Calculated properties

formula; space group; case; functional; remark; result
(22-43) twin boundary in WC-type WC; -; -; PBEsol+SOC + Landauer transport; the same calculation in r2SCAN missed its lab check on pure metals' clean boundaries; "specific resistance (resistance × area) 7.82 fΩ m²; 1 − T̄ (T̄ = mean electron transmission probability) 68.5 %; ballistic Landauer conductance per unit area 0.08752 ×10¹⁵ S/m²"
Ga₂O₃ with an amorphous structure; -; "O atom (of a hydroxyl; neighbours Ga at 1.87 Å (which has 4 O), Ga at 1.95 Å (5 O); H at 1.002 Å; 1.0 Å from the defect) at interstitial H (charge +1; as a hydroxyl; nearest metals Ga at 2.4 Å, Ga at 2.4 Å, Ga at 2.7 Å, Ga at 2.7 Å and Ga at 2.7 Å)"; r2SCAN with half a core hole; "such values missed their lab check; a learned potential made the glass"; "defect-induced shift of the same atom's O K-edge onset 1.88 eV; centre-of-gravity shift of the O K-edge absorption spectrum with respect to the same atom in the defect-free cell 1.38 eV"
regular Si-Si bond with added NH near the interface of nitrided SiO2 on Si(001); -; d_int = 1.2 Å (in Si, from interface #1); TASK; "one site in one model; a metastable level in HSE06; a lower structure may be missing; the same calculation in HSE06 missed its lab check"; energy of the -1/-2 charge transition level above the valence-band maximum of silicon 0.77 eV
gaseous CrO2Br⁻; -; triplet, anion of: bromodioxochromium; ωB97X-D3(BJ); -; "harmonic wave number ν̃ of vibration 1 of 6 in order of increasing energy 146 1/cm; harmonic wave number ν̃ of vibration 2 of 6 in order of increasing energy 173 1/cm; harmonic wave number ν̃ of vibration 3 of 6 in order of increasing energy 218 1/cm; harmonic wave number ν̃ of vibration 4 of 6 in order of increasing energy 365 1/cm; harmonic wave number ν̃ of vibration 5 of 6 in order of increasing energy 1009 1/cm; harmonic wave number ν̃ of vibration 6 of 6 in order of increasing energy 1011 1/cm"
N dangling bond (backed by two Si) near the interface of SiO2 on Si3N4 (model 2); -; 5.1 Å into the a-Si₃N₄ from interface 1; HISS; "one site in one model; the glass itself may hold the carrier; the same calculation in HSE06 missed its lab check"; +1/0 CTL referenced to the VBM of amorphous Si₃N₄ 0.63 eV
electron ionization of gaseous WBr with loss of a neutral bromine atom to leave W⁺ + 2e⁻; -; -; CCSD(T)//ωB97X-D3(BJ); "not checked against measurements; includes a large, rough spin-orbit shift"; thermochemical threshold at 0 K 11.17 eV
vapor-phase elimination of atomic O from VO₂Cl to give VOCl; -; -; PBE0-D3(BJ)//ωB97X-D3(BJ); not checked against measurements; bond dissociation energy (BDE) at 0 K 5.04 eV
aqueous cleavage of the Si-Si bond of Si(SiH3)(CH3)(OH)-SiH3 (a cluster model of silicon with carbon) by water; -; direct pathway with no adduct intermediate, in pure water, 3 extra water molecules treated explicitly; PBE0-D3(BJ)/SMD//B3LYP-D4; "this method missed its lab check; the change with temperature is unreliable"; "decadic logarithm of the Eyring–Polanyi rate per bond in s⁻¹ at 80 °C in neat water -4.2; decadic logarithm of the Eyring–Polanyi rate per bond in s⁻¹ at 160 °C in neat water -2.6"
the gas-phase reaction Ge(iPr-amd)2 + H2O → Ge(OH)(iPr-amd) + HiPr-amd; -; iPr-amd: N,N'-diisopropylacetamidinato; ωB97M-V//PBE0-D3(BJ); "not checked against measurements; the reactants first form a complex; the barrier from the reactants' complex may be much higher"; "ΔH‡ (298 K), one step, relative to separated reactants -2.1 kJ mol⁻¹; Gibbs free energy of activation at 298 K and 1 bar (one step, relative to separated reactants) 45 kJ mol⁻¹; Gibbs free energy of activation at 500 K and 1 bar (one step, relative to separated reactants) 77 kJ mol⁻¹; Gibbs free energy of activation at 700 K and 1 bar (one step, relative to separated reactants) 109 kJ mol⁻¹"
bare W(110); -; "reaction [C8H18O3P]* + Mo(CO)6 → [C8H18O3P]Mo(CO)5* + CO at a full inhibitor layer of octylphosphonic acid (bound by OctPO3H2 → PC8H18O3* + ½ H2; 5.4 per nm²), less one molecule per cell,, 1.48 nm² cell, gas at 10 Pa"; transition-state theory on r2SCAN+rVV10; "not checked against measurements; from a constrained structure, not a true saddle; the reference layer relaxed to a lower form; with estimated vibrations"; "log10 of the pre-exponential factor for the reaction from the adsorbed state in s⁻¹ at 250 °C 10.0; log10 of the rate constant from the adsorbed state in s⁻¹ at 250 °C -39.2"
conversion of adsorbed TaCl₅ and adsorbed SiCl₃ into adsorbed TaCl₄ and adsorbed SiCl₄ on Si-terminated TaSi₂(10-12); -; -; r2SCAN+rVV10//rev-vdW-DF2; this method puts whole depositions too far uphill; reaction energy with each species adsorbed separately 0.57 eV
single Mo atom adsorbed on Zr(0001); -; -; PBEsol; "the same calculation in r2SCAN+rVV10 missed its lab check on barriers; functionals disagree on its spin"; surface exchange barrier 0.321 eV
bare NiAl(110); -; "surface Al atom (bonded to 6 Ni and 3 Al, and to Cl of the adsorbate; 0.1 Å above the adsorbate-free surface's top heavy atom) beside intact adsorbed MoOCl4, coverage 1.08 per nm²"; r2SCAN+rVV10; "may be in another magnetic state; at best metastable, as a reacted form is lower"; "length of the shortest aluminum–nickel bond 2.49 Å; longest Al-Ni bond distance 2.63 Å; Al-Al bond length (min) 2.88 Å; d_max(Al–Al) 2.98 Å; r(Al_surf–Cl_ads) 2.33 Å"
gas-phase reaction Cu(nacnac)(py) → Cu(nacnac) + pyridine; -; nacnac: N,N'-dimethyl-2,4-pentanediiminato, py: pyridine; ωB97M-V//PBE0-D3(BJ); this method missed its lab check; "bond dissociation enthalpy at 298 K 83.2 kJ mol⁻¹; G(products) − G(reactants) at 298 K and 1 bar 36 kJ mol⁻¹; G(products) − G(reactants) at 500 K and 1 bar 1 kJ mol⁻¹; G(products) − G(reactants) at 700 K and 1 bar -34 kJ mol⁻¹"
gas-phase dissociative ionization e⁻ + HiPr-fmd → iPr-fmd + H⁺ + 2 e⁻; -; parent molecule: N,N'-diisopropylformamidine; PBE0-D3(BJ)//ωB97X-D3(BJ); -; thermochemical threshold at 0 K 17.59 eV
Mo(HBr)NBr₂ on Mo/N-terminated β-Mo₂N(001); -; -; r2SCAN+rVV10//rev-vdW-DF2; "the same calculation in rev-vdW-DF2 missed its lab check; a bond is so stretched that an adsorbate may be little more than its pieces; some starts fell apart, so it may be short-lived"; formation energy relative to Mo(s), HBr(g), NH₃(g) and H₂(g) -4.06 eV
CaTiO₃ perovskite (2 Y_Ca + 1 Ca vacancy per 8 f.u.); -; Pm-symmetry configuration, lowest in energy of those found, stress σ = 0, pseudocubic directions with c ≥ b ≥ a; LDA; "not checked against measurements; the perovskite cell's tilts and polarity may come from its cation order"; "mean bridging-anion bond angle between neighbouring octahedra 151.7 degrees; maximum lattice angle deviation from 90° 1.5 degrees"
amorphous 1:1:2 indium-gallium-zinc oxide; -; "O atom (bonded to 1 In, 1 Ga and 2 Zn; 3.95 Å from the defect) at interstitial H (charge -1; as a hydroxyl; nearest metals In at 2.5 Å, In at 2.6 Å, Zn at 2.6 Å, Zn at 2.8 Å and In at 2.9 Å)"; LAK on r2SCAN geometries; "such values missed their lab check; a learned potential made the glass; metals trap two of the electrons, and in HSE06 such forms are almost never as stable as charge +1"; NQCC C_Q for ¹⁷O 2.63 MHz
polar orthorhombic (Pca21) Hf0.5Zr0.5O2 with W on 12.5% of the cation sites and compensating vacancies on 6.25% of the cation sites; -; stress-free, one quasi-random Zr14Hf12W4O64 cell, single domain, axis 1 the long one and 3 along the polarization as counted from fluorite; PBEsol; "not checked against measurements; the polar phase is strongly distorted"; "e31 -1.50 C m⁻²; e32 -0.80 C m⁻²; e15 -0.24 C m⁻²; e24 0.21 C m⁻²"
bare Ru(0001); -; O atom (bonded to H and C, and to Ru of the surface) of intact adsorbed CF3COOH, coverage 0.99 per nm²; r2SCAN+rVV10; -; "d_O-H 0.97 Å; d_O-C 1.49 Å; distance from adsorbate O to the bonded surface Ru atom 2.20 Å; height relative to the topmost heavy atom of the surface before adsorption 2.1 Å"
the reaction Ta(NH3)I5* → Ta(NH3)I4* + I* on N-terminated ε-TaN(10-11); -; -; harmonic transition-state theory on r2SCAN+rVV10//rev-vdW-DF2; the same calculation in rev-vdW-DF2 missed its lab check on barriers; "log10 of the rate constant of the forward reaction in s⁻¹ at 200 °C 12.0; log10 of the rate constant of the forward reaction in s⁻¹ at 300 °C 12.0; log10 of the rate constant of the forward reaction in s⁻¹ at 400 °C 12.1; log10 k_b (s⁻¹ per site, unit coverages) at 300 °C -17.2"
Pd/1H-WSe₂ free-standing monolayer with one Se2 double vacancy, both Se atoms of a column removed (one Pd atom); -; -; HSE06+rVV10 on r2SCAN+rVV10 geometries; not checked against measurements; trans-sheet penetration energy barrier measured from the as-landed position 3.10 eV
an isolated pair of neutral K and Y atoms; -; lowest electronic state found, spin-unrestricted; scalar-relativistic r2SCAN; -; "⟨S²⟩(R = 0.6 Å) 2.00; ⟨S²⟩(R = 0.7 Å) 2.00; ⟨S²⟩(R = 0.8 Å) 2.01; ⟨S²⟩(R = 0.9 Å) 2.01; ⟨S²⟩(R = 1 Å) 2.00; ⟨S²⟩(R = 1.1 Å) 6.01"
Rh; No. 225; free-standing (111) nanofilm (thickness 0.66 nm), slab of 3 atomic layers, ordered Cl adlayer (8 atoms/nm²) on the top surface, 300 K, transport along [1-21]; r2SCAN; "not checked against measurements; the adsorbed atoms are so close that they probably repel and overlap"; "G_ball/W 13.8 G₀/nm; Sharvin conductance per unit area 1.63 ×10¹⁵ S/m²; ballistic conductance per unit area normalised by its bulk value 0.705; conductivity relative to bulk at the same constant relaxation time 0.477; G_bal/G_bal,clean along the same crystal direction 0.806"